First-principles data

Within PET-OMAD-S (machine-learned potential), Cd5Hg7S10Se2 [Pm] is found to have a formation enthalpy of -0.36 eV per atom.

Within DFT (PBEsol), MgCd2SSe2 [Immm] is found to have a formation enthalpy of -0.75 eV per atom.

Within SevenNet-l3i5 (machine-learned potential), Cd6SnO8 [Fm-3m] is found to have a formation enthalpy of -1.16 eV per atom.

MnPd3Al4 [P4/mmm] was studied in r2SCAN meta-GGA (remark: doubtful), where its formation enthalpy equals -0.75 eV per atom.

Sr2Mg3CdSb2Bi2 [Cm] was studied in DFT (PBEsol), where its formation enthalpy equals -0.63 eV per atom.

Within DFT (PBEsol), Cu4Al4S4Te3Se [Pm] is found to have a formation enthalpy of -0.52 eV per atom.

Within DFT (PBEsol), LiBC [P63/mmc] is found to have a formation enthalpy of -0.38 eV per atom.

SrNiGa3 [I4mm] was studied in DFT-LDA (remark: doubtful: it includes the strain energy of another functional's geometry), where its formation enthalpy equals -0.47 eV per atom.

Within MACE-MPA-0 (machine-learned potential), BaIrNiSi2 [I-4m2] is found to have a formation enthalpy of -0.62 eV per atom.

Within r2SCAN meta-GGA, TaNbCrRu [P4mm] is found to have a formation enthalpy of -0.22 eV per atom.

Within r2SCAN+SOC, Ti3TaIn2 [P4/mmm] is found to have a formation enthalpy of -0.20 eV per atom.

In the lab, AgCl (Fm-3m) shows a formation enthalpy of -126.8 kJ/mol (298 K). Within MACE-MPA-0 (machine-learned potential), rock-salt AgCl [Fm-3m] is found to have a formation enthalpy of -0.53 eV per atom.

Within optB88-vdW, Au8Sn [I4/mmm] (remark: doubtful: it includes the strain energy of another functional's geometry) is found to have a formation enthalpy of 0.04 eV per atom.

Rb5TlCl2Br4 [Cm] was studied in DFT (PBEsol), where its formation enthalpy equals -1.74 eV per atom.

Within PET-MAD-S 1.6 (machine-learned potential), V3Cu [Cmmm] is found to have a formation enthalpy of 0.03 eV per atom.

Ag7AuGe2Sb [Cm] was studied in DFT (PBEsol), where its formation enthalpy equals 0.05 eV per atom.